Simulation summary

Formula & Space group & Method & Remark & Result \\
\hline
Ir$_{3}$Na$_{3}$SeS$_{5}$ & Cm & DFT-LDA & doubtful & hole eff. mass (directional harmonic avg.) 0.923 m₀ \\
GaLaSi & I4$_{1}$md & PET-OMAD-S (machine-learned potential) & - & V/N 21.7 Å^3/atom \\